Computed values

Co6ScAs4 (P-6m2)
functional: r2SCAN
average Bader volume of Sc: 10.6 Å3
average Bader volume of Co: 11.2 Å3
average Bader volume of As: 16.1 Å3

C12H12BrPS (P-1)
functional: r2SCAN+rVV10
average Bader volume of C: 11.4 Å3
average Bader volume of H: 6.6 Å3
average Bader volume of P: 7.0 Å3
average Bader volume of S: 36.5 Å3
average Bader volume of Br: 35.7 Å3

Ga3Ir2Mg (Cmmm)
functional: r2SCAN
average Bader volume of Mg: 6.9 Å3
average Bader volume of Ir: 26.0 Å3
average Bader volume of Ga: 15.9 Å3

C16H18Cl2N4 (P-1)
functional: r2SCAN+rVV10
average Bader volume of C: 9.0 Å3
average Bader volume of H: 6.6 Å3
average Bader volume of N: 13.5 Å3
average Bader volume of Cl: 28.9 Å3

CeRbP2S6 (P2_1/c)
functional: r2SCAN+rVV10
average Bader volume of Rb: 27.4 Å3
average Bader volume of Ce: 20.2 Å3
average Bader volume of P: 10.6 Å3
average Bader volume of S: 29.6 Å3

Sr2TeO5 (Cmcm)
functional: r2SCAN
average Bader volume of Sr: 18.8 Å3
average Bader volume of Te: 9.1 Å3
average Bader volume of O: 17.3 Å3

In3Sc5 (P6_3/mcm)
functional: r2SCAN
average Bader volume of Sc: 15.1 Å3
average Bader volume of In: 38.5 Å3

La2RhPt3P4 (P-4m2)
functional: r2SCAN
average Bader volume of La: 19.8 Å3
average Bader volume of Rh: 17.4 Å3
average Bader volume of Pt: 19.6 Å3
average Bader volume of P: 15.5 Å3

Tl2HgHfCl6 (R3)
functional: r2SCAN+rVV10
average Bader volume of Tl: 31.4 Å3
average Bader volume of Hg: 46.9 Å3
average Bader volume of Hf: 11.3 Å3
average Bader volume of Cl: 31.4 Å3

Ba5LaS6 (C2/m)
functional: r2SCAN+rVV10
average Bader volume of Ba: 27.7 Å3
average Bader volume of La: 22.8 Å3
average Bader volume of S: 35.1 Å3

SnCa (Cmcm)
functional: r2SCAN
average Bader volume of Ca: 16.2 Å3
average Bader volume of Sn: 44.5 Å3

VSrTl2Cl6 (R-3)
functional: r2SCAN+U+rVV10
average Bader volume of Tl: 32.6 Å3
average Bader volume of Sr: 18.3 Å3
average Bader volume of V: 11.2 Å3
average Bader volume of Cl: 30.8 Å3

Pt2LaCa2 (P2_1/m)
functional: r2SCAN
average Bader volume of Ca: 18.2 Å3
average Bader volume of La: 22.7 Å3
average Bader volume of Pt: 40.2 Å3

Ga4Ni2HfSc (Amm2)
functional: r2SCAN
average Bader volume of Sc: 11.0 Å3
average Bader volume of Hf: 14.7 Å3
average Bader volume of Ni: 15.1 Å3
average Bader volume of Ga: 16.2 Å3

BiAu14Ca3 (P3m1)
functional: r2SCAN
average Bader volume of Ca: 13.4 Å3
average Bader volume of Au: 21.2 Å3
average Bader volume of Bi: 27.2 Å3

Zn4Au5Sc (P4/mmm)
functional: r2SCAN
average Bader volume of Sc: 10.6 Å3
average Bader volume of Au: 21.3 Å3
average Bader volume of Zn: 11.5 Å3